Within DFT (PBEsol), tsumoite (BiTe) (wavelength: 250, thickness: 10) is found to have a reflectance at 250 nm of 48 %, a quasi-static Q_LSPR (−ε1/ε2) at 250 nm of 0.92, a lightness L* of 92, an a* of 0.00, a b* of 0.00 and a chroma C* of 0.00.

Within DFT (PBEsol), zincblende InSb [F-43m, #216] (wavelength: 250, thickness: 10) is found to have a reflectance at 250 nm of 61 %, a quasi-static Q_LSPR (−ε1/ε2) at 250 nm of 0.85, a lightness L* of 70, an a* of 4, a b* of 0.00 and a chroma C* of 4.